Calculations on Ca$_2$V$_3$O$_8$ (C2/m) with Boltzmann equation in r2SCAN+U (remark: without scattering by spins) yield a ratio of maximum to minimum directional lattice thermal conductivity at 300 K from the Boltzmann transport equation with r2SCAN+U of 1.16, a lattice thermal conductivity along the least conductive direction at 300 K (BTE, r2SCAN+U) of 5.49 W/mK and a r2SCAN+U direction-averaged lattice thermal conductivity κ$_L$ at 300 K of 5.79 W/mK. With Boltzmann equation in r2SCAN+U, we obtain for CuZnVO$_4$ (Imma) (remark: without scattering by spins) a ratio of maximum to minimum directional lattice thermal conductivity at 300 K from the Boltzmann transport equation with r2SCAN+U of 1.53, a lattice thermal conductivity along the least conductive direction at 300 K (BTE, r2SCAN+U) of 7.13 W/mK and a r2SCAN+U direction-averaged lattice thermal conductivity κ$_L$ at 300 K of 8.72 W/mK. Calculations on YMnFeO5 (Pbam) with Boltzmann equation in r2SCAN+U (remark: without scattering by spins) yield a ratio of maximum to minimum directional lattice thermal conductivity at 300 K from the Boltzmann transport equation with r2SCAN+U of 1.75, a lattice thermal conductivity along the least conductive direction at 300 K (BTE, r2SCAN+U) of 7.10 W/mK and a r2SCAN+U direction-averaged lattice thermal conductivity κ$_L$ at 300 K of 9.92 W/mK. Calculations on Na$_2$PbNiO$_4$ (Pbcm) with Boltzmann equation in r2SCAN+U (remark: without scattering by spins) yield a ratio of maximum to minimum directional lattice thermal conductivity at 300 K from the Boltzmann transport equation with r2SCAN+U of 1.45, a lattice thermal conductivity along the least conductive direction at 300 K (BTE, r2SCAN+U) of 3.22 W/mK and a r2SCAN+U direction-averaged lattice thermal conductivity κ$_L$ at 300 K of 4.05 W/mK. With Boltzmann equation in r2SCAN+U, we obtain for Li2Ni3TiO8 (P212121) (remark: without scattering by spins) a ratio of maximum to minimum directional lattice thermal conductivity at 300 K from the Boltzmann transport equation with r2SCAN+U of 1.14, a lattice thermal conductivity along the least conductive direction at 300 K (BTE, r2SCAN+U) of 8.40 W/mK and a κ$_l$,avg (300 K, phonon BTE, r2SCAN+U) of 8.95 W/mK. With Boltzmann equation in r2SCAN+U, we obtain for Ni$_6$O$_7$ (P$\bar{1}$) (remark: without scattering by spins) a ratio of maximum to minimum directional lattice thermal conductivity at 300 K from the Boltzmann transport equation with r2SCAN+U of 1.26, a lattice thermal conductivity along the least conductive direction at 300 K (BTE, r2SCAN+U) of 8.30 W/mK and a r2SCAN+U direction-averaged lattice thermal conductivity κ$_L$ at 300 K of 9.70 W/mK. With Boltzmann equation in r2SCAN+U, we obtain for Li$_4$Fe$_2$Cr$_3$V$_3$O$_{16}$ (Cm) (remark: without scattering by spins) a ratio of maximum to minimum directional lattice thermal conductivity at 300 K from the Boltzmann transport equation with r2SCAN+U of 1.52, a lattice thermal conductivity along the least conductive direction at 300 K (BTE, r2SCAN+U) of 2.60 W/mK and a r2SCAN+U direction-averaged lattice thermal conductivity κ$_L$ at 300 K of 3.48 W/mK.